First-principles data

DFT-PBEsol run on Pb4ZnSnHg2Te8 in C2/m finished: ΔE_f = -0.22 eV/atom
DFT-PBEsol run on AgCo₂GaF₈ (silver cobalt gallium fluoride) in #65, neutral H in an interstitial position, 24-site supercell, all Δμ = 0 relative to the elemental phases (remark: not the ground state) finished: ΔE_f = -0.26 eV
vdW-DF-C09 run on Ta₂W₃S₁₀ (tantalum tungsten sulfide) in #8, isolated sheet, 1-layer finished: work function = 5.96 eV
DFT-r2SCAN run on Mo₄Ge₃Si₅ in #99, neutral Mo on the Ge site (site 3 of 3), 48-site supercell, all Δμ = 0 relative to the elemental phases finished: ΔE_f = 2.65 eV
DFT-HSE06 run on CdI3 in C2, Cl substituting for I (site 2 of 4), 1 in 36 (remark: doubtful: it relaxed to a cell whose proportions differ from the given one's by over 8%) finished: computed largest energy gap near the Fermi level = 2.663 eV, computed energy gap between occupied and unoccupied states = 2.663 eV
GAM run on CuGeO₃, neutral Cu vacancy in a sheet, supercell of 30 atoms (remark: not the ground state) finished: total spin moment per cell = 3 μ_B, maximum spin magnetic moment on a single atom = 0.503 μ_B
DFT-HSE06 run on ZrCu₃ intermetallic in #194, (0001) facet, 6.3 Å thick film finished: work function = 4.05 eV
DFT-r2SCAN run on Na₂HgBr₄ (sodium mercury bromide) in #65, neutral Br vacancy (4-fold site), supercell of 28 atoms finished: mean outward displacement of first-shell atoms from the defect site = 0.209 Å, maximum host-atom displacement = 0.324 Å
DFT-r2SCAN run on YNi2Zn4 in I4/mmm, (100) surface, 9.5 Å film finished: ⟨d_NN⟩ = 2.486 Å, slab thickness between the outermost nuclei = 8.798 Å, smallest interatomic separation = 2.383 Å
r2SCAN+SOC run on Pt₂PdGe₄ (platinum palladium germanide) in #166, (112̄0) facet, 6.0 Å thick film finished: DOS within ~0.2 eV of E_F = 0.456 states/eV per atom
DFT-r2SCAN run on RaSnF₆ (radium tin fluoride) in #148 (remark: doubtful: it includes the strain energy of another functional's geometry) finished: ΔE_f = -3.35 eV/atom
DFT-r2SCAN run on Ga₃Al₂P₄Sb in #44, (010) facet, 5.9 Å thick film finished: ⟨d_NN⟩ = 2.379 Å, slab thickness between the outermost nuclei = 4.897 Å, smallest interatomic separation = 2.333 Å